DFT results

Calculations on barium bismuth copper oxide (Ba₂BiCu₄O₈) in #65 with HSE yield a sizes of the largest moments within atomic spheres (Cu) of 0.70 μB. With r²SCAN, we obtain for LaRh2Al2 in I4/mmm an electrons per atom (filled shells, Al 3p) of 2.0 and a band centre from the Fermi level (filled shells, Al 3p) of -2.90 eV. With r²SCAN+rVV10, we obtain for actinium iridium bromide (Ac₄IrBr₅) in #71 an electrons per atom (filled shells, Ac 6d) of 1.9, a band centre from the Fermi level (filled shells, Ac 6d) of -2.95 eV, an electrons per atom (filled shells, Ac 5f) of 0.3, a band centre from the Fermi level (filled shells, Ac 5f) of -3.59 eV, an electrons per atom (filled shells, Ir 5d) of 7.8 and a band centre from the Fermi level (filled shells, Ir 5d) of -2.67 eV. Calculations on La₆C₃F₂ in #12 with r²SCAN yield a states at the Fermi level of 0.44 per eV per atom. Calculations on TaPt₂ intermetallic in #63 with r²SCAN yield a states at Fermi level with spin-orbit coupling of 0.36 per eV per atom and a cohesive energy with spin-orbit coupling of 6.73 eV/atom. With HSE, we obtain for CrTiF6 in I4/mmm a theoretical band gap of 1.7 eV. With r²SCAN, we obtain for Mn3Ni7Ge2 in I4/mmm (remark: metallic, and in good metals electrons carry most of the heat) a bulk over shear modulus of 2.31, a longitudinal sound speed of 5.70 km/s, a transverse sound speed of 2.98 km/s, a mean sound speed of 3.34 km/s, a Debye temperature of 437 K and a minimum lattice thermal conductivity of 1.3 W/(m K). Calculations on NaBa3IrO6 in R-3c with r²SCAN yield a sizes of spin moments (with spin-orbit coupling, Ir) of 0.73 μB. With r²SCAN+U, we obtain for potassium titanium oxide (KTi₈O₁₆) in #2 a net moment of 0.0 μB/atom. Calculations on tin technetium fluoride (SnTcF₆) in #148 with r²SCAN yield a mean Bader charge (Sn) of 1.76 e, a mean Bader charge (Tc) of 2.42 e and a mean Bader charge (F) of -0.70 e. With r²SCAN+rVV10, we obtain for EuLa₂Ge₂S₈ in #9 a mean Bader charge (La) of 1.98 e, a mean Bader charge (Eu) of 1.56 e, a mean Bader charge (Ge) of 1.39 e and a mean Bader charge (S) of -1.04 e. Calculations on TlCsGeOS₂ in #12 with r²SCAN+rVV10 yield an electrons per atom (filled shells, Ge 4s) of 0.9, a band centre from the valence band top (filled shells, Ge 4s) of -8.97 eV, an electrons per atom (filled shells, Ge 4p) of 1.4, a band centre from the valence band top (filled shells, Ge 4p) of -4.55 eV, an electrons per atom (filled shells, O 2p) of 5.0 and a band centre from the valence band top (filled shells, O 2p) of -3.54 eV. With HSE, we obtain for C₆H₈MnN₈O₄ in #58 a theoretical band gap of 3.5 eV. With r²SCAN, we obtain for La₃AgGa₂ intermetallic in #123 a resistivity times mean free path along worst axis of 30.5 ×10⁻¹⁶ Ω m². Calculations on Ba8Sr2Zn in Immm with r²SCAN yield an elastic constant (C44) of 2.1 GPa, an elastic constant (C55) of 8.1 GPa and an elastic constant (C66) of 3.2 GPa. Calculations on thallium indium thorium chloride (TlInThCl₆) in #163 with r²SCAN+rVV10 yield a hole mass (in the ab plane) of 6.3 m_e and a hole mass (along c) of 19 m_e. With r²SCAN, we obtain for molybdenum oxide (MoO₃) in #2 a distance to the next valence band of 0.00 eV. With r²SCAN, we obtain for Fe2NiCuN in P4/mmm an interband ε2 (3 eV) of 12 and an interband ε2 (5 eV) of 9.2. Calculations on Cs3BS3 in P21/c with r²SCAN+rVV10 yield a mean Bader basin volume (Cs) of 37.8 Å³, a mean Bader basin volume (B) of 4.6 Å³ and a mean Bader basin volume (S) of 35.8 Å³. With r²SCAN, we obtain for Mg2Ir3In in Cmmm a mean Bader basin volume (Mg) of 4.9 Å³, a mean Bader basin volume (Ir) of 23.1 Å³ and a mean Bader basin volume (In) of 13.5 Å³. With r²SCAN+SOC, we obtain for scandium cobalt germanide (Sc₁₂Co₆Ge) in #204 an orbital moments (spins along a, Sc) of -0.002 μB and an orbital moments (spins along a, Co) of 0.028 μB. Calculations on HfGa2 in I41/amd with r²SCAN yield a plasma frequency of 4.12 eV, a rms Fermi velocity of 6.21 ×10⁵ m/s, a resistivity times mean free path of 19.1 ×10⁻¹⁶ Ω m², a lowest plasma frequency of 3.56 eV, a highest plasma frequency of 4.37 eV and a resistivity times mean free path along best axis of 16.5 ×10⁻¹⁶ Ω m². Calculations on Ta₄Nb₃Co₆ intermetallic in #166 with r²SCAN yield a largest spin moment within a sphere of 1.06 μB. With r²SCAN, we obtain for lithium lutetium copper fluoride (LiLuCu₂F₈) in #97 an energy of formation of -2.9 eV/atom. With HSE, we obtain for C20H11NO2 in C2/c a theoretical band gap of 2.6 eV. With r²SCAN+rVV10, we obtain for mercury indium sulfide (Hg₃In₂S₆) in #146 a nearest neighbours (In–S) of 2.46 Å and a nearest neighbours (Hg–S) of 2.47 Å. With r²SCAN+rVV10, we obtain for Cs10Te4Se in I4/m an electrons per atom (filled shells, Cs 5p) of 6.0, a band centre from the valence band top (filled shells, Cs 5p) of -8.53 eV, an electrons per atom (filled shells, Te 5s) of 1.9, a band centre from the valence band top (filled shells, Te 5s) of -8.80 eV, an electrons per atom (filled shells, Te 5p) of 5.4 and a band centre from the valence band top (filled shells, Te 5p) of -0.29 eV. Calculations on Hf₂Pd₂Zn₃ intermetallic in #12 with r²SCAN yield an energy of formation of -0.5 eV/atom. With r²SCAN+rVV10, we obtain for Ca₃Ba₃As₄P₂ in #189 an energy of formation of -1.2 eV/atom. With r²SCAN shifted to the HSE06 gap, we obtain for sodium aluminum oxide (Na₁₄Al₄O₁₃) in #14 a refractive index at long wavelengths of 1.56, an electronic permittivity of 2.43, a refractive index at 589 nm of 1.58, a birefringence at long wavelengths of 0.016, a birefringence at 589 nm of 0.018 and a Abbe number of 33. Calculations on Na2PbCeBr8 in P2/m with r²SCAN+rVV10 yield an energy of formation of -1.6 eV/atom. With r²SCAN+rVV10, we obtain for magnesium plutonium bromide (MgPuBr₄) in #10 an energy of formation of -1.7 eV/atom.